[r2SCAN+U (on a learned potential's structures, which DFT didn't relax again where its forces were small, with any size correction from that potential's own relaxations)] Mg₃VO₄ in Pm3̄m, ion: O, by: vacancy, charge: 0, directions: 1: E_m(V_O) for the lowest-barrier path in a neutral cell = 4.65 eV